Simulation summary

Calculations on P3TeO9 (Cc) with hybrid DFT (HSE06) yield a calculated electronic band gap of 2.2 eV. With hybrid DFT (HSE06), we obtain for Mg6MnCrO8 (P4/mmm) a calculated electronic band gap of 0.0 eV. Calculations on monoclinic Mn2O7PV (Cm, no. 8) with hybrid DFT (HSE06) yield a calculated electronic band gap of 2.6 eV. Calculations on Pt3Cd (Pm-3m) with DFT (r2SCAN) yield a calculated electronic band gap of 0.0 eV. Calculations on monoclinic FrH4Rh (C2/c, no. 15) with hybrid DFT (HSE06) yield a calculated electronic band gap of 2.2 eV. Calculations on Te2O5 (P21) with hybrid DFT (HSE06) yield a calculated electronic band gap of 3.2 eV. With hybrid DFT (HSE06), we obtain for triclinic Mn3Nd2S12Sb4 (P-1, no. 2) (remark: 4f levels left out) a calculated electronic band gap of 1.7 eV. With hybrid DFT (HSE06), we obtain for tetragonal indium tellurate (In2TeO6) (P4_2/mnm, no. 136) a calculated electronic band gap of 2.5 eV. With hybrid DFT (HSE06), we obtain for monoclinic La2Na3S6Sm (C2/m, no. 12) (remark: 4f levels left out) a calculated electronic band gap of 3.2 eV. With hybrid DFT (HSE06), we obtain for monoclinic K8O8Rh3 (C2/m, no. 12) a calculated electronic band gap of 0.0 eV. With hybrid DFT (HSE06), we obtain for NiPd7Pt4 (P-3m1) a calculated electronic band gap of 0.0 eV. With hybrid DFT (HSE06), we obtain for monoclinic AuGe2Se2 (C2/m, no. 12) a calculated electronic band gap of 0.0 eV. With hybrid DFT (HSE06), we obtain for HfCl3 (P63/mcm) a calculated electronic band gap of 0.0 eV. Calculations on hexagonal LaPPt (P-6m2, no. 187) with hybrid DFT (HSE06) yield a calculated electronic band gap of 0.0 eV. Calculations on CTAS (CTAS) with GW (G0W0 from r²SCAN) yield a calculated electronic band gap of 7.6 eV. With hybrid DFT (HSE06), we obtain for monoclinic BiCNa3O7Si (P2_1/m, no. 11) a calculated electronic band gap of 4.5 eV. With hybrid DFT (HSE06), we obtain for monoclinic BNaO3Rb2 (C2, no. 5) a calculated electronic band gap of 4.4 eV. Calculations on trigonal Cl9Mn2NaTl3 (P-3m1, no. 164) with hybrid DFT (HSE06) yield a calculated electronic band gap of 0.0 eV. Calculations on tetragonal Al4La3Y (P4/mmm, no. 123) with DFT (r2SCAN) yield a calculated electronic band gap of 0.0 eV. With DFT (r2SCAN), we obtain for YCoPdSi2 (I-4m2) a calculated electronic band gap of 0.0 eV. With DFT (r2SCAN), we obtain for monoclinic Ba2RhZn (P2_1/m, no. 11) a calculated electronic band gap of 0.0 eV. With hybrid DFT (HSE06), we obtain for monoclinic Ge2Se6Si (C2/c, no. 15) a calculated electronic band gap of 2.0 eV. With r²SCAN+rVV10, we obtain for Rb3NaAg2Bi2 (Pm) a calculated electronic band gap of 1.0 eV. With hybrid DFT (HSE06), we obtain for rhombohedral NiPd3Se6 (R3, no. 146) a calculated electronic band gap of 0.0 eV.